{"compound": "m-HfO₂", "system": "niobium–vacancy complex (NbHf–VHf), charge state -3", "method": "r2SCAN", "net Bader charge of one oxygen atom located 3.3 Å from the centre of the defect [e]": -1.36, "net Bader charge of one hafnium atom located 3.3 Å from the centre of the defect [e]": 2.63, "Bader charge on a single O atom at 3.5 Å from the defect centre, the lower of 2 distinct values there [e]": -1.35, "partial charge q from Bader analysis of one O atom 3.5 Å away from the defect center, the higher in signed value of 2 types there [e]": -1.27, "net Bader charge of one hafnium atom located 3.6 Å from the centre of the defect [e]": 2.59, "net Bader charge of one oxygen atom located 3.9 Å from the centre of the defect [e]": -1.35}